Computed values

When O₁₃P₄Pb₃ (space group P1̄) is calculated with DFT (r2SCAN), the K/μ is 2.21, the compressional wave velocity is 4.06 km/s, the S-wave velocity V_S is 2.16 km/s, the average sound speed v_avg is 2.41 km/s, the Debye temperature (Θ_D) is 299 K and the theoretical minimum κ_L is 0.81 W/(m·K).

We ran r2SCAN+U on Ba₂MoO₆Ti (space group I4/mmm) and found that its K/μ is 1.89, its compressional wave velocity is 6.81 km/s, its S-wave velocity V_S is 3.79 km/s, its average sound speed v_avg is 4.22 km/s, its Debye temperature (Θ_D) is 532 K and its theoretical minimum κ_L is 1.4 W/(m·K).

When CrIr4CuGa2 (space group P4/mmm) is calculated with DFT (r2SCAN) (remark: metallic, and in good metals electrons carry most of the heat), the K/μ is 2.44, the compressional wave velocity is 5.00 km/s, the S-wave velocity V_S is 2.57 km/s, the average sound speed v_avg is 2.88 km/s, the Debye temperature (Θ_D) is 361 K and the theoretical minimum κ_L is 1.0 W/(m·K).

We ran r2SCAN+U on Cr₂O₁₃V₄ (space group P2₁/c) and found that its K/μ is 1.45, its compressional wave velocity is 5.44 km/s, its S-wave velocity V_S is 3.26 km/s, its average sound speed v_avg is 3.61 km/s, its Debye temperature (Θ_D) is 441 K and its theoretical minimum κ_L is 1.1 W/(m·K).